Formula	Space group	Functional	Remark	Magnetization M [μ_B/atom]
CaOs2O6	Pnma	r²SCANh	-	0.0
Mn4AlSnGe	No. 99	r²SCAN	the magnetic order is undecided	0.6
Ni2Fe10O15(SeO3)2	No. 167	r²SCAN+U+rVV10	-	0.0
rhodium monoboride	No. 194	r²SCAN	-	0.0
chromium(III) oxide	No. 155	r²SCAN+U	-	0.0
La3Au4	No. 148	r²SCAN	-	0.0
LaYIrO5	No. 83	r²SCAN	-	0.0
CuSnP	No. 164	r²SCAN+rVV10	-	0.0
Pt4Ge	No. 139	PBEsol	-	0.0
La3NbS5	No. 12	r²SCAN+rVV10	the magnetic order is undecided	0.0
Hf4TiC5	No. 87	r²SCAN	-	0.0
YMn2Co	No. 63	r²SCAN	-	0.0
SrNiAg	P21/m	r²SCAN	the magnetic order is undecided	0.2
BaInNb2N5	No. 33	r²SCAN	-	0.0
ReMn3Al2Ge2	No. 115	r²SCAN	-	0.2
PtHfIrO6	No. 6	r²SCAN	the magnetic order is undecided	0.0
GaAlTeS	No. 186	r²SCAN+rVV10	-	0.0
Ag2TaNbTe5	No. 12	r²SCAN+rVV10	-	0.0
SrMn(CO3)2	No. 11	r²SCAN+U	-	0.0
Co9Au6O20	No. 166	r²SCAN+U	-	0.5
YRhWO6	P-31c	r²SCAN	-	0.0
Mg3TiO5	No. 194	r²SCAN	-	0.0
MgMn2MoO6	No. 2	r²SCAN+U	-	0.0
CaMnGe	P-62m	r²SCAN	the magnetic order is undecided	0.0
LiFe2Pd3Al6	P4mm	r²SCAN	-	0.0
SnMo3SiN5	P2/m	r²SCAN+rVV10	-	0.0
CdCr2Te4	Fd-3m	r²SCAN+rVV10	-	0.9
Sn2GeO4	No. 2	r²SCAN+rVV10	-	0.0
NaScGeS4	No. 12	r²SCAN+rVV10	-	0.0
TaMoMn4Al2	P4/mmm	PBEsol	-	0.4
MnV5N3H	Cm	r²SCAN	-	0.0
RhC2O5	No. 29	HSE06+D3	-	0.0